Simulation summary

Task: estimate the r²SCAN+rVV10 result for ScS (100) [Fm-3m] on a Cr2AlC (0001) [P63/mmc] substrate.
Answer: interface separation energy 2.59 J m-2, minimum atom–atom distance between film and substrate 2.31 Å and ΔΦ (ScS relative to Cr2AlC) -1.91 eV

Task: estimate the r²SCAN+rVV10 result for Si3N4 (10-10) [P63/m] on a CuInS2 (110) [I-42d] substrate.
Answer: interface separation energy 1.39 J m-2, minimum atom–atom distance between film and substrate 1.91 Å and interface dipole barrier -0.23 eV

Task: estimate the r²SCAN+rVV10 result for InP (100) [F-43m] on a PbS (100) [Fm-3m] substrate.
Answer: interface separation energy 0.79 J m-2, minimum atom–atom distance between film and substrate 2.75 Å and interface dipole barrier 0.53 eV

Task: estimate the r²SCAN+rVV10 result for R-3m Pt2Te3(0001) on I4/mmm Sr4P2O(001) (remark: this method failed a lab check: work of separation).
Answer: interface separation energy 0.59 J m-2

Task: estimate the r²SCAN+rVV10 result for Ag (001) bonded to LaOBr (001) (remark: this method failed a lab check: a work of adhesion's change between two substrates).
Answer: work of interfacial separation per unit area 0.40 J m-2, metal–substrate work of adhesion W_a (not exceeding 2σ_metal) 0.40 J m-2 and angle of contact 134 deg

Task: estimate the r²SCAN+rVV10 result for TaRu (101) [P4/mmm] on a Hf2Te (001) [C2/m] substrate.
Answer: interface separation energy 2.39 J m-2, minimum atom–atom distance between film and substrate 2.53 Å and ΔΦ (TaRu relative to Hf2Te) 1.17 eV

Q: What does r²SCAN+rVV10 give for PtTe2 (0001) [P-3m1] on an AlInAs2 (100) [P-4m2] [zincblende (110)] substrate (remark: this method failed a lab check: work of separation)?
A: The interface separation energy is 0.30 J m-2.

Q: What does r²SCAN+rVV10 give for Ta (100) [Im-3m] on a Ca4As2O (001) [I4/mmm] substrate (remark: this method failed a lab check: work of separation)?
A: The interface separation energy is 1.24 J m-2.